Computed values

formula	space group	case	method	remark	vacuum work function [eV]	expt.
CuNiTe	-	(001)-oriented film, thickness ≈ 12 Å, indices referred to the ordered cell, Mn substituted for the outermost Cu	DFT-HSE06	-	4.03	-
Al3PtCo2	-	(110)-oriented film, thickness ≈ 8 Å, indices referred to the ordered cell, Ga substituted for the outermost Al	DFT-HSE06	doubtful	4.78	-
Cu5NiPt4(110)	C2/m	10.9 Å thick film	DFT-r2SCAN	doubtful	5.00	-
MoSi2	Pnma	(001) surface, 16.7 Å film	HISS	-	3.68	MoSi2 (I4/mmm): work function 4.73 eV
CoIrLa6(10-10)	R-3	7.8 Å thick film	DFT-HSE06	-	2.67	-
Zr4PtZn	C2/m	(100) surface, 21.7 Å film	DFT-PBEsol	-	4.14	-
Mg2Pd3Zn4	C2/m	(001) surface, 15.0 Å film	DFT-PBEsol	-	4.58	-
CuPdV3(110)	I4mm	8.5 Å thick film	r2SCAN+SOC	-	4.69	-
La3RuIn	P63/mmc	(10-10) surface, 6.5 Å film	HSEsol	-	3.10	-
NiHfAs2	Pnma	(001) surface, 19.4 Å film	DFT-r2SCAN	-	4.84	-
L12 Ni3Mn(311)	Pm-3m	5.3 Å thick film	DFT-r2SCAN	-	4.31	-
fluorite-type Al2Pt(311)	-	7.1 Å thick film	BEEF-vdW	-	4.66	-
Mo3V3Sb2(10-10)	R32	10.1 Å thick film	DFT-r2SCAN	-	4.13	-
Hf5MgN6(010)	C2/m	9.5 Å thick film	DFT-PBEsol	-	3.24	-
Rh3MnTi4(110)	P4/mmm	8.4 Å thick film	r2SCAN+rVV10	-	4.46	-
Ru2WTa3(101)	P4/mmm	9.0 Å thick film	HISS	-	4.32	-